Simulation summary

gas-phase reaction LaCp2I → LaCp2 + I by a collision-limit estimate on PBE0-D3(BJ) (remark: not checked against measurements) -> log10 of an upper bound on the high-pressure rate constant in s⁻¹ (200 °C) -26.1, log10 of an upper bound on the high-pressure rate constant in s⁻¹ (300 °C) -18.6, log10 of an upper bound on the high-pressure rate constant in s⁻¹ (400 °C) -13.3
gas-phase reaction BMe2(CF3) → BMe2 + CF3 by a collision-limit estimate on ωB97M-V//PBE0-D3(BJ) (remark: not checked against measurements) -> log10 of an upper bound on the high-pressure rate constant in s⁻¹ (200 °C) -30.3, log10 of an upper bound on the high-pressure rate constant in s⁻¹ (300 °C) -21.6, log10 of an upper bound on the high-pressure rate constant in s⁻¹ (400 °C) -15.5
gas-phase reaction YCp2(SiH3) → YCp2 + SiH3 by a collision-limit estimate on ωB97M-V//PBE0-D3(BJ) (remark: not checked against measurements) -> log10 of an upper bound on the high-pressure rate constant in s⁻¹ (200 °C) -13.6
gas-phase reaction Ir(C5Me5)(CO)2 → Ir(CO)2 + C5Me5 by a collision-limit estimate on PBE0-D3(BJ) (remark: not checked against measurements; spin-orbit coupling is treated only roughly) -> log10 of an upper bound on the high-pressure rate constant in s⁻¹ (200 °C) -23.2, log10 of an upper bound on the high-pressure rate constant in s⁻¹ (300 °C) -15.8, log10 of an upper bound on the high-pressure rate constant in s⁻¹ (400 °C) -10.7
gas-phase reaction Cd(NEtMe)2 → Cd(NEtMe) + NEtMe by a collision-limit estimate on CCSD(T)//PBE0-D3(BJ) (remark: not checked against measurements; the program warned about an electronic state) -> log10 of an upper bound on the high-pressure rate constant in s⁻¹ (200 °C) -4.7, log10 of an upper bound on the high-pressure rate constant in s⁻¹ (300 °C) -0.3, log10 of an upper bound on the high-pressure rate constant in s⁻¹ (400 °C) 2.8
the gas-phase reaction Ta(GeH3)Cl4 → TaCl4 + GeH3 by a collision-limit estimate on r2SCAN-D4//PBE0-D3(BJ) (remark: not checked against measurements) -> log10 of an upper bound on the high-pressure rate constant in s⁻¹ (200 °C) -0.8, log10 of an upper bound on the high-pressure rate constant in s⁻¹ (300 °C) 2.5
gas-phase reaction Ta(SiH3)Cl4 → TaCl4 + SiH3 by a collision-limit estimate on CCSD(T)//PBE0-D3(BJ) (remark: not checked against measurements) -> log10 of an upper bound on the high-pressure rate constant in s⁻¹ (200 °C) -2.5, log10 of an upper bound on the high-pressure rate constant in s⁻¹ (300 °C) 1.0
gas-phase reaction YCl3(thf) → YCl3 + THF, thf: tetrahydrofuran by a collision-limit estimate on PBE0-D3(BJ) (remark: not checked against measurements) -> log10 of an upper bound on the high-pressure rate constant in s⁻¹ (200 °C) 1.7
gas-phase reaction Pt(PF3)3 → Pt(PF3)2 + PF3 by a collision-limit estimate on r2SCAN-D4//PBE0-D3(BJ) (remark: not checked against measurements) -> log10 of an upper bound on the high-pressure rate constant in s⁻¹ (200 °C) 3.4, log10 of an upper bound on the high-pressure rate constant in s⁻¹ (300 °C) 6.1, log10 of an upper bound on the high-pressure rate constant in s⁻¹ (400 °C) 8.0
the gas-phase reaction Y(OMe)3 → Y(OMe)2 + OMe by a collision-limit estimate on r2SCAN-D4//PBE0-D3(BJ) (remark: not checked against measurements) -> log10 of an upper bound on the high-pressure rate constant in s⁻¹ (200 °C) -29.5, log10 of an upper bound on the high-pressure rate constant in s⁻¹ (300 °C) -21.1, log10 of an upper bound on the high-pressure rate constant in s⁻¹ (400 °C) -15.3
gas-phase reaction TiEt(OMe)3 → Ti(OMe)3 + Et by a collision-limit estimate on PBE0-D3(BJ) (remark: not checked against measurements) -> log10 of an upper bound on the high-pressure rate constant in s⁻¹ (200 °C) -3.3, log10 of an upper bound on the high-pressure rate constant in s⁻¹ (300 °C) 0.8, log10 of an upper bound on the high-pressure rate constant in s⁻¹ (400 °C) 3.7
the gas-phase reaction [InCl2(OAc)]2 → 2 InCl2(OAc) by a collision-limit estimate on r2SCAN-D4//PBE0-D3(BJ) (remark: not checked against measurements) -> log10 of an upper bound on the high-pressure rate constant in s⁻¹ (200 °C) 7.5, log10 of an upper bound on the high-pressure rate constant in s⁻¹ (300 °C) 9.4, log10 of an upper bound on the high-pressure rate constant in s⁻¹ (400 °C) 10.8